Computed values

## a-ZrO₂ covered by crystalline Ta₃Zr, with 4.5 interfacial O atoms per nm²
r2SCAN with HSE06 band edges results
remark: a learned potential made the glass; doubtful
p-type barrier height: 4.202 eV

## a-HfO₂ covered by largely disordered PbZr, with 2 interfacial O atoms per nm²
r2SCAN with HSE06 band edges results
remark: a learned potential made the glass; doubtful
p-type barrier height: 4.303 eV

## film of a-Al₀.₅B₀.₅O₀.₃₃N₀.₇₈ on 4H-SiC
r2SCAN with hybrid band edges results
remark: a learned potential made the glass
valence-edge offset (barrier for holes): 1.27 eV

## film of a-Y₀.₈Si₀.₂O₁.₆ on GaN
r2SCAN with hybrid band edges results
remark: a learned potential made the glass
valence-edge offset (barrier for holes): 0.941 eV

## PbI₂ monolayer/NbS₂
r2SCAN+rVV10 with HSE06 band edges results
remark: this method failed a lab check: a barrier's change between two contacts, against spectra
p-type barrier height: 0.675 eV

## P4/mbm Hf3Ge2(100) on Pnma CsPbBr3(010)
r2SCAN+rVV10 with HSE06 band edges results
remark: this method failed a lab check: a barrier's change between two metals on one substrate
p-type barrier height: 0.79 eV

## a-HfSiO₄ covered by crystalline ZrAlC₂, with 2 interfacial O atoms per nm²
r2SCAN with HSE06 band edges results
remark: a learned potential made the glass; doubtful
p-type barrier height: 4.86 eV

## a-HfO₂ covered by crystalline Ir₃Ti, with 4.5 interfacial O atoms per nm²
r2SCAN with HSE06 band edges results
remark: a learned potential made the glass; doubtful
p-type barrier height: 2.987 eV